DFT results

Within SevenNet-l3i5 (machine-learned potential), NbSi4TaZr4 in P4/m, #83 is found to have a polycrystalline shear modulus in the Voigt-Reuss-Hill approximation of 70.59 GPa, a modulus of elasticity (Hill average) of 183.1 GPa, a highest Γ-point phonon frequency of the simulation cell of 422.2 cm^-1, an excess enthalpy over a mechanical mixture of P4/mbm Zr2TaSi2 and P4/mbm Zr2NbSi2 of 0.322 meV/atom, a Voigt-Reuss-Hill Poisson ratio ν_VRH of 0.297 and a polycrystalline longitudinal elastic wave velocity v_l of 5.905 km s⁻¹.

Ba2CaLi4P4Sr in C2/m, #12 was studied in SevenNet-0 (machine-learned potential), where its polycrystalline shear modulus in the Voigt-Reuss-Hill approximation equals 19.56 GPa, its modulus of elasticity (Hill average) equals 51.31 GPa, its highest Γ-point phonon frequency of the simulation cell equals 372.3 cm^-1, its excess enthalpy over a mechanical mixture of P-3m1 Li2BaCaP2 and P-3m1 Li2BaSrP2 equals 6.232 meV/atom, its Voigt-Reuss-Hill Poisson ratio ν_VRH equals 0.312 and its polycrystalline longitudinal elastic wave velocity v_l equals 4.649 km s⁻¹.